Computed values

With PET-OMAD-S (machine-learned potential), we obtain for SrCaY4O8 [Amm2] (-1.2% biaxial strain in the (001) plane) a strain energy Es of 3.060 meV per atom and an average in-plane stress (σxx + σyy)/2 (tensile > 0) of -2.894 GPa. With hybrid DFT (HSE06), we obtain for Na3AlF6 [I4/mmm] (at 20 GPa) (remark: doubtful) a hole effective mass mh* harmonically averaged over directions of 4.503 m_e. Calculations on YZn2Ga [Cmcm] with DFT (r2SCAN) yield a mean atomic volume of 18.2 Å3/atom. Calculations on ordered Si₀.₅Ge₀.₅ [P-4m2, tetragonal] (+1.5% (100) biaxial strain, out-of-plane dimension fixed) with Tersoff (force field) yield a strain energy Es of 6.139 meV per atom and an average in-plane stress (σxx + σyy)/2 (tensile > 0) of 2.983 GPa. With PET-OMat-S (machine-learned potential), we obtain for Ta₄RuCo₄Ni [P4/mmm, tetragonal] a compression modulus of 208 GPa. Calculations on Pb3CdS4 [P4/mmm] (P4/mmm order) with DFT (r2SCAN) yield a cell length a of 4.168 angstrom, a cell length c of 11.63 angstrom, a mass per unit volume of 7.088 g/cc and an avg. NN distance rNN of 2.792 angstrom. With Stillinger-Weber (force field), we obtain for Cd₄Zn₂Se₅Te [P3m1, trigonal] a mean atomic volume of 26.8 Å3/atom. With hybrid DFT (HSE06), we obtain for HgCd2Te3 [Cm] (on the lattice of HgZn2Te3) a calculated direct band gap of 1.486 eV. Calculations on Au₅Sn [R32, rhombohedral] (under biaxial strain of -3% in the (11-20) plane) with DFT (r2SCAN) yield a density of states N(E) averaged over approximately EF ± 0.2 eV of 0.288 states/eV per atom and an average in-plane stress (σxx + σyy)/2 (tensile > 0) of -2.620 GPa. With DFT (PBEsol), we obtain for Co₃Pb₂Al [I4/mmm, tetragonal] a mass per unit volume of 11.38 g/cc, an avg. NN distance rNN of 2.616 angstrom, a cell length a of 4.378 angstrom, a cell length c of 18.84 angstrom and an average distance from the Pb site to its 8 nearest neighbors of 2.734 angstrom. Calculations on Fe₆AlSi [P4/mmm, tetragonal] with DFT (PBEsol) yield a formation energy per atom of -0.24 eV atom⁻¹. Calculations on Pb4SSe2Te [R3m] (R3m order with 30% unlike pairs) with DFT (r2SCAN) yield a configurational energy relative to the ordered R3m structure containing 20% unlike pairs of 0.092 meV per atom. With DFT-LDA, we obtain for ScGeTe₄ [Cmc2₁, orthorhombic] (under 3 GPa pressure) a density of states N(E) averaged over approximately EF ± 0.4 eV of 0.408 states/eV per atom. With rev-vdW-DF2, we obtain for UFe₄Si₄ [I4/m, tetragonal] (under biaxial strain of +3.6% in the (001) plane) (remark: not the ground state) a net magnetization of 0.29 μ_B/atom. Calculations on Au₅Cd₄ [I4/mmm, tetragonal] with PET-MAD-S 1.6 (machine-learned potential) yield a compression modulus of 93 GPa. Calculations on Fe₅Pt₆Pd [Cmmm, orthorhombic] with PET-OMat-S (machine-learned potential) yield a mean atomic volume of 14.3 Å3/atom.